Calculated properties

* ScPtCuAl (space group #216): DFT-r2SCAN K$_0$ 145 GPa
* Y$_2$W$_2$O$_7$ (space group #12): r2SCAN+U density-of-states mass of conduction electrons 3.7 mₑ, conduction band effective density of states N$_c$ at 300 K 1.8e+20 cm⁻³, separation between the lowest conduction band and the next one of the same spin 0.02 eV, m$_h$* 4.0 mₑ, m$_h$* (DOS) 5.6 mₑ, 300 K effective density of valence-band states N$_V$ 3.3e+20 cm⁻³
* Sc$_5$Pd$_4$Cu (space group #123): DFT-r2SCAN Sc 3d electron count per atom (filled states) 1.8, Sc 3d-band center vs. E$_F$ (occupied states) -2.34 eV, Pd 4d electron count per atom (filled states) 9.3, Pd 4d-band center vs. E$_F$ (occupied states) -3.73 eV, Cu 3d electron count per atom (filled states) 9.7, Cu 3d-band center vs. E$_F$ (occupied states) -3.34 eV
* KEuP$_4$O$_{12}$ (space group #14): DFT-r2SCAN E$_f$ -2.6 eV atom⁻¹
* Sr$_3$YTi$_2$O$_9$ (space group #164): DFT-r2SCAN density of electronic states at ε$_F$ 0.30 per eV per atom
* AgIn$_8$Bi$_2$ (space group #12): DFT-r2SCAN K$_0$ 36 GPa
* Ag$_2$TeCl$_6$ (space group #148): r2SCAN+rVV10 density-of-states mass of conduction electrons 3.7 mₑ, conduction band effective density of states N$_c$ at 300 K 1.8e+20 cm⁻³, E$_{CB2}$ − E$_{CB1}$ 0.15 eV, m$_h$* 2.7 mₑ, m$_h$* (DOS) 9.1 mₑ, 300 K effective density of valence-band states N$_V$ 6.9e+20 cm⁻³
* Cd$_2$Ge$_2$AsP$_3$ (space group #5): DFT-r2SCAN E(VB) − E(VB−1) 0.15 eV